Simulation summary

r²SCAN predicts that ZnCo$_{2}$C (R3m, no. 160) has an absorption of a small sphere in water (400 to 700 nm) of 15 μm²/μm³ and an absorption of a small sphere in water (700 to 1350 nm) of 5.2 μm²/μm³.

r²SCAN gives YNi8In3 (R3m) an absorption of a small sphere in water (400 to 700 nm) of 20 μm²/μm³ and an absorption of a small sphere in water (700 to 1350 nm) of 4.0 μm²/μm³.

r²SCAN predicts that InAgCuCa (F$\bar{4}$3m, no. 216) has an absorption of a small sphere in water (400 to 700 nm) of 31 μm²/μm³ and an absorption of a small sphere in water (700 to 1350 nm) of 3.9 μm²/μm³.

r2SCAN+rVV10 gives Zr3TaS8 (R-3m) an absorption of a small sphere in water (400 to 700 nm) of 12 μm²/μm³ and an absorption of a small sphere in water (700 to 1350 nm) of 1.2 μm²/μm³.

r²SCAN predicts that Sc$_{2}$YS$_{4}$ (Cmcm, no. 63) has an absorption of a small sphere in water (400 to 700 nm) of 2.6 μm²/μm³ and an absorption of a small sphere in water (700 to 1350 nm) of 14 μm²/μm³.

r²SCAN gives Sn$_{4}$Sr$_{3}$ (Cmcm, no. 63) an absorption of a small sphere in water (400 to 700 nm) of 14 μm²/μm³ and an absorption of a small sphere in water (700 to 1350 nm) of 4.8 μm²/μm³.

r²SCAN predicts that Pt$_{2}$AgSe$_{4}$ (Fd$\bar{3}$m, no. 227) has an absorption of a small sphere in water (400 to 700 nm) of 14 μm²/μm³ and an absorption of a small sphere in water (700 to 1350 nm) of 6.6 μm²/μm³.

r²SCAN gives Ni$_{9}$Cr$_{2}$V (P4/mmm, no. 123) an absorption of a small sphere in water (400 to 700 nm) of 8.9 μm²/μm³ and an absorption of a small sphere in water (700 to 1350 nm) of 3.1 μm²/μm³.

r²SCAN predicts that Sr2Ca2Mg (I4/mmm) has an absorption of a small sphere in water (400 to 700 nm) of 58 μm²/μm³ and an absorption of a small sphere in water (700 to 1350 nm) of 6.5 μm²/μm³.

r²SCAN gives Al$_{2}$Sc$_{3}$Ge$_{4}$ (C2/m, no. 12) an absorption of a small sphere in water (400 to 700 nm) of 12 μm²/μm³ and an absorption of a small sphere in water (700 to 1350 nm) of 4.2 μm²/μm³.

r²SCAN predicts that GaYLa$_{2}$O (P4/mmm, no. 123) has an absorption of a small sphere in water (400 to 700 nm) of 20 μm²/μm³ and an absorption of a small sphere in water (700 to 1350 nm) of 4.4 μm²/μm³.

r²SCAN predicts that TaNb (Cmmm) has an absorption of a small sphere in water (400 to 700 nm) of 16 μm²/μm³ and an absorption of a small sphere in water (700 to 1350 nm) of 4.3 μm²/μm³.

r²SCAN predicts that SnIn$_{4}$Mg (P$\bar{6}$m2, no. 187) has an absorption of a small sphere in water (400 to 700 nm) of 3.2 μm²/μm³ and an absorption of a small sphere in water (700 to 1350 nm) of 0.84 μm²/μm³.

r²SCAN gives Pt3SnBi2 (Cmcm) an absorption of a small sphere in water (400 to 700 nm) of 18 μm²/μm³ and an absorption of a small sphere in water (700 to 1350 nm) of 3.1 μm²/μm³.

r²SCAN predicts that Ga$_{2}$Cu$_{3}$Pt$_{3}$ (Pmmm, no. 47) has an absorption of a small sphere in water (400 to 700 nm) of 16 μm²/μm³ and an absorption of a small sphere in water (700 to 1350 nm) of 4.3 μm²/μm³.

r²SCAN predicts that Pd5AgAs (P4/mmm) has an absorption of a small sphere in water (400 to 700 nm) of 17 μm²/μm³ and an absorption of a small sphere in water (700 to 1350 nm) of 5.3 μm²/μm³.